compound & symmetry & case & functional & result & experiment \\
\hline
anti-CdCl2-type Cs2O & R-3m & -1.5% biaxial strain in the (0001) plane & HSE06@PBE & calculated energy band gap 2.34 eV & Cs2O (R-3m): band gap = 2.0 eV (n-type) \\
La₂MnSnO₆ & C2/m & uniaxial strain ε = -1% along [100] & PET-OMat-S (machine-learned potential) & average volume per atom 13.9 Å³/atom & - \\
Na₂Au & I4/mcm & - & PBE & density of states N(E) averaged over approximately EF ± 0.2 eV 0.308 states/eV per atom & - \\
MgHfSi2O7 & C2 & +2.4% biaxial strain in the (010) plane & r²SCAN+D3(BJ)-ATM & mh* (harmonic average over directions) 2.344 m_0; strain energy 10.79 meV per atom; mean in-plane stress (negative in compression) 6.214 GPa & - \\